DFT results

aqueous [TeO(C6H4O2)(OH)3]⁻, octahedral, singlet, ligand bound by 2 phenolic O; ligand, in any protonation state: catecholate by ωB97M-V/SMD//B3LYP-D4 with no outer waters => intrinsic atomic orbital charge on Te 2.76 e, intrinsic atomic orbital charge on the catecholate ligand -1.11 e, mean intrinsic atomic orbital charge per hydroxide ligand -0.50 e, intrinsic atomic orbital charge on the oxo ligand -1.14 e, intrinsic atomic orbital charge on the most positive H 0.410 e